ordered Hf0.5Zr0.5O2 (Pc), yttrium-for-zirconium substitution, polar orthorhombic phase, Hf and Zr in alternate (001) planes, charge 0, spin 1/2, about C1 symmetry, nucleus: Zr with 7 O at 1.98 to 2.27 Å, 3.12 Å from the atom with the most spin by PBEsol on HSE06 geometries (remark: a lower, rearranged state exists) → quadrupole coupling eQVzz/h of ⁹¹Zr 26.4 MHz, net spin on the atom (in its Voronoi cell) -0.005 electrons